Compound, Space group, Case, Theory, Remark, Result
Sc6As2PSb3, "C2/m, no. 12", -, MACE-MPA-0 (machine-learned potential), -, atomic volume 23 A^3/atom
BaZnIn3, "I-4m2, no. 119", -, HSE06 hybrid DFT, -, density of states within about 0.2 eV of the Fermi energy 0.291 states/eV per atom
ZnSiSb2, I-42d, +0.5% biaxial strain in the (100) plane, HSE06 hybrid DFT, -, lattice parameter c 12.00 Å; volumetric mass density 5.043 g/cm^3; average nearest-neighbor distance ⟨dNN⟩ 2.608 Å; distance from zinc to the closest atom in its first coordination shell 2.649 Å; maximum first-shell Zn–neighbour separation r_max 2.650 Å; strain perpendicular to the (100) plane -0.449 %
CsRb2Au3Br6, C2/m, on the lattice of CsK2Au3Br6, B1WC, -, calculated band gap 4.5 eV
Ti4CuAg, "P4/mmm, no. 123", -, r2SCAN meta-GGA, -, density of states within about 0.2 eV of the Fermi energy 0.557 states/eV per atom
Ba2SrSi6, R-3, -, DFT-LDA, -, longitudinal sound velocity vl (polycrystalline) 5.289 km s⁻¹; transverse sound velocity vt of the polycrystalline aggregate 3.153 km s⁻¹; Debye temperature ΘD from the average sound velocity 362.7 K
SOCl2 (sulfurous oxychloride), "P2_1/m, no. 11", -, optB88-vdW, doubtful: it relaxed to a cell whose proportions differ from the given one's by over 8%, atomic volume 21 A^3/atom
Hf3VC4, "Pm-3m, no. 221", -, r2SCAN meta-GGA, -, atomic volume 12 A^3/atom
Rb2AuH5, "I4mm, no. 107", -, DFT (PBEsol), -, atomic volume 19 A^3/atom
Na2MgHgF6, "R3, no. 146", under uniaxial strain of -1% in the [1-100] direction, evGW0@r2SCAN, -, calculated band gap 7.1 eV
ScIn2Al, "P4/mmm, no. 123", lattice parameters set to YIn2Al values, HSE12s, -, lowest zone-center optical phonon frequency (negative if imaginary) 73.87 1/cm
CaHg2Sb2, "P-3m1, no. 164", -, PET-OMAD-S (machine-learned potential), -, lowest zone-center optical phonon frequency (negative if imaginary) 30.37 1/cm